Computed values

Task: estimate the HSE06 on r2SCAN geometries result for an O atom (bonded to 3 Zn; 1.80 Å from the defect) at interstitial H (charge -1; as a hydroxyl; nearest metals Zn at 2.4 Å, Zn at 2.4 Å, Zn at 2.6 Å, Zn at 2.6 Å and Zn at 3.3 Å) in amorphous oxide of Ga and Zn in the atomic ratio 1:5 (remark: such values missed their lab check; a learned potential made the glass; it may ionize in a larger cell; metals trap two of the electrons, and in HSE06 such forms are almost never as stable as charge +1; includes a lasting rearrangement of the glass).
Answer: ¹⁷O quadrupole coupling C_Q (eQV_zz/h) 4.46 MHz

Task: estimate the B3LYP-D4/C-PCM result for the second transition state in the aqueous cleavage of the Si-N bond of Si(NH2)3-NHSiH3 (a cluster model of silicon nitride) by acetic acid (3 further explicit waters, etchant at 1 mol/L, associative path; at this point: 2 H transfers).
Answer: length of the Si–N bond to the leaving group 1.795 Å and imag. freq. (abs. value) 529 cm⁻¹

Q: What does r2SCAN+rVV10 give for wurtzite-type Ga0.75Sc0.25N with gadolinium substituted on 4.17% of the cation sites (0 GPa, Ga34Sc12Gd2N48 quasirandom supercell, single configuration)?
A: The effective CN of N is 3.8 and the average bond length lav of N is 1.987 Å.

Task: estimate the transition-state theory with Eckart tunneling on PBE0-D3(BJ)//ωB97X-D3(BJ) result for the gas-phase reaction MoOF4 + SiH(OSiH3)3 → MoH(OSi(OSiH3)3)F4 (second reactant: a molecular model of a hydride; surface modeled: silica) (remark: not checked against measurements).
Answer: log10(k∞/cm³ molecule⁻¹ s⁻¹) at 100 °C -31.6, log10(k∞/cm³ molecule⁻¹ s⁻¹) at 200 °C -28.2, log10(k∞/cm³ molecule⁻¹ s⁻¹) at 300 °C -25.9 and log10(k∞/cm³ molecule⁻¹ s⁻¹) at 400 °C -24.3

Task: estimate the LAK on r2SCAN geometries result for a Zn atom (bonded to 4 O; 2.73 Å from the defect) at interstitial H (charge -1; as a hydroxyl; nearest metals Ga at 2.4 Å, Zn at 2.5 Å, Zn at 2.5 Å, Zn at 2.7 Å and Ga at 2.7 Å) in amorphous phase of In-Ga-Zn-O with 1:3:2 cation stoichiometry (remark: such values missed their lab check; a learned potential made the glass; metals trap two of the electrons, and in HSE06 such forms are almost never as stable as charge +1; includes a lasting rearrangement of the glass).
Answer: ⁶⁷Zn C_Q -33.6 MHz

Task: estimate the ωB97M-V/SMD//B3LYP-D4 result for the second transition state in the aqueous cleavage of the Si-O bond of Si(CH3)(OH)2-OH (a cluster model of a low-k organosilicate) by HF with H3O⁺ (3 further explicit waters, etchant at 1 mol/L, its parts already together, associative path; at this point: Si-O breaks).
Answer: Wiberg bond order between the central Si and the leaving O 0.22, intrinsic atomic orbital (IAO) charge on the Si center 1.86 e and partial charge on the leaving oxygen from intrinsic atomic orbital analysis -0.75 e

Task: estimate the TASK on r2SCAN+rVV10 geometries result for a shorted capacitor of wurtzite Al0.67Sc0.33N (0001) between Pt(111) electrodes (8 cation planes thick, ordered alloy with zigzag chains of the rarer cation, fcc Pt strained to fit the film, single domain, with 1 N added for each outermost cation at its top interface, at the bottom electrode) (remark: the same calculation in r2SCAN+rVV10 missed its lab check; an interface reacted; includes any change in the interface's bonding).
Answer: change in electron barrier height on polarisation reversal (pointing away from the electrode minus towards it) -0.39 eV

Q: What does ωB97M-V//ωB97X-D3(BJ) give for the loss of F⁻ from WO2F on gas-phase electron attachment to leave neutral WO2 (remark: not checked against measurements; spin-contaminated)?
A: The minimum energy thermochemically required for the reaction at 0 K is 2.91 eV.

Q: What does optB88-vdW//r2SCAN+rVV10 give for bis(cyclopentadienyl)dihydridomolybdenum adsorbed on a full inhibitor layer of (dimethylamino)trimethylsilane (bound by SiMe3(NMe2) → SiC5H14N* + ½ H2; 2.0 per nm²) on bare W(110) (1.48 nm² cell) (remark: not checked against measurements)?
A: The ΔE_ads for the molecularly adsorbed state (negative = stable) is -0.79 eV.

Q: What does HSE06 on r2SCAN geometries give for an In atom (bonded to 6 O at 2.06 to 2.52 Å) in non-crystalline In2O3 (defect-free, melt-quenched sample 4) (remark: such values missed their lab check, which had only other elements; a learned potential made the glass)?
A: The C_Q(¹¹⁵In) is -205 MHz.

Task: estimate the PBE0-D3(BJ)//ωB97X-D3(BJ) result for BOI → BI + O (gas phase) (remark: not checked against measurements).
Answer: D_0 8.50 eV

Q: What does ωB97X-D3(BJ) give for gaseous SrO (name: strontium monoxide)?
A: The Sr–O distance is 1.911 Å.